Calculated properties

Ti4O5 (I4/m), -2% biaxial strain in the (100) plane by PET-OMat-S (machine-learned potential) => E(ε) − E(0) 7.718 meV per atom, mean in-plane stress (negative in compression) -6.387 GPa
RbBaRhF₆ (F-43m) by RS-DDH => calculated lowest direct bandgap 6.932 eV
CsUZrTe5 (Pmma), +2.25% shear strain between [001] and [010] by HSE => near-Fermi-level density of states (DOS, window half-width ≈ 0.4 eV) 0.234 states/eV per atom, spin polarization around the Fermi energy 9.61 %, highest spin magnetic moment among all atomic sites 1.996 μB
ordered ZrSe₁.₂Te₀.₈ (P-3m1) by rVV10 => elastic stiffness c33 43.53 GPa, elastic stiffness c44 11.84 GPa, VRH Poisson's ratio 0.242